Simulation summary

initially bare rutile-phase GeO2(110) with O replaced by Cl (2 Cl per O) at an areal density of 1.9 O nm⁻², removal of one surface atom as GeCl4(g), surface area of 1.07 nm² per cell / RPBE//r2SCAN+rVV10 (remark: not checked against measurements; an upper bound; sensitive to the slab's thickness) / removal energy (at the easiest site found, with any ligands taken from the surface): 0.07 eV
ZrB2 (P6/mmm), C diffusing interstitially, path through substitutional C formed by B kick-out, along the minimum-D direction [001] / PBEsol + harmonic transition-state theory on rescaled r2SCAN geometries and vibrations (remark: not checked against measurements; most of the impurity would be trapped at vacancies, so a measured diffusivity would be lower) / log10 of the diffusivity in m²/s (100 °C): -35.9 / log10 of the diffusivity in m²/s (400 °C): -22.5 / log10 of the diffusivity in m²/s (800 °C): -16.2 / activation energy of diffusion (Arrhenius slope at 400 °C): 2.24 eV / log10 of the diffusion prefactor D0 in m²/s (400 °C): -5.7
H3PO4-aided breaking of the Si-Si bond by H2O under aqueous conditions in silicon modeled as the cluster SiH2F-SiH3, explicit solvation by 3 further H2O, 1 mol dm⁻³ etchant, associative mechanism as an alternative to the lowest route found / PBE0-D3(BJ)/SMD//B3LYP-D4 (remark: this method missed its lab check) / Gibbs energy barrier at 25 °C (largest rise from the reactants or any minimum reached first): 101.7 kJ/mol
(111) surface of iridium with 25% of its fcc hollows occupied by oxygen in a 2×2 superstructure, O atom (bonded to H and C, and to Ir of the surface; donating an H bond to O) of intact adsorbed tBuOH, 0.98 nm⁻² coverage / PBEsol ΔSCF on r2SCAN+rVV10 geometries (remark: not checked against measurements) / core-level O 1s binding-energy shift (relative to O bonded to H and C in gaseous tBuOH, after adding the adsorbate-free surface's work function): -0.28 eV
Co(EtCp)2 adsorbed on Si-terminated CoSi2(111) precovered with 8.1 H per nm², in-plane cell area 1.49 nm² / r2SCAN+rVV10//rev-vdW-DF2 (remark: the same calculation in rev-vdW-DF2 missed its lab check on clean surfaces; includes a transfer of charge that depends on the cell, and is probably overstated; the layer has a lower arrangement that the search missed; it binds differently on the clean surface) / change in adsorption energy from the clean surface (positive if weaker): 0.59 eV
non-crystalline In-Ga oxide of metal composition In:Ga = 1:5, O atom (bonded to 3 Ga; 3.47 Å from the defect) at an O vacancy (charge +2; the missing O was bonded to 3 Ga; nearest metals Ga at 1.9 Å, Ga at 1.9 Å, Ga at 2.0 Å, Ga at 3.5 Å and Ga at 3.6 Å) / HSE06 on r2SCAN geometries (remark: such values missed their lab check; a learned potential made the glass) / quadrupole coupling C_Q of ¹⁷O: 5.95 MHz
AlH2(acac)(ads) → AlH2(ads) + acac(ads) on Pt(111), acac: acetylacetonate / harmonic transition-state theory on RPBE//rev-vdW-DF2 (remark: a bond is so stretched that an adsorbate may be little more than its pieces; the path may rise further; only an estimate, as no saddle converged; further bonds break past the saddle) / log10 of the backward rate constant in s⁻¹ (300 °C, per site at unit coverages): 5.2
Zr diffusion along the coincidence interface of Cu(111) with β-Si3N4(0001), matched at 9:1 surface cells, rotated by 0°, Si3N4 strained by -0.3% and -0.3% / RPBE (remark: the same calculation in r2SCAN missed its lab check; an idealized interface) / energy of the substitutional Zr above the most stable state of Zr there: 0.17 eV / energy of the Zr interstitial or interstitialcy above the most stable state of Zr there: 0.35 eV